First-principles data

Formula & System & Method & Remark & Result \\
\hline
OH-terminated α-cristobalite SiO₂(101) with 4.9 single Si-OH groups per nm² & band of the O-C stretch of CH2 bonded to C and O (mixed with the bend of OH bonded to Si; the higher in wavenumber of 2 such; one mode per cell) at the reacting site after the step O-HfCl3* + glycol → O-HfCl2(OCH2CH2OH)* + HCl (earlier: HfCl4 binds at O-H and loses Cl as HCl), lateral cell size 1.6 nm² & DFT (PBEsol) & not checked against measurements; another conformer than in r2SCAN+rVV10; the product may have lower forms & IR intensity per cell with the field normal to the surface 3.4 km/mol \\
Si(100)-(2×1), with one H on each dimer atom & band of the Si-H stretch of SiH bonded to three Si (one mode per cell) at the reacting site before the step Si-H* + SiPh(OMe)3 → Si-SiPh(OMe)2* + MeOH, 1.2 nm² cell & DFT (PBEsol) & not checked against measurements; rough, from few k-points & integrated IR absorption intensity per cell, summed over both in-plane polarisations 19 km/mol \\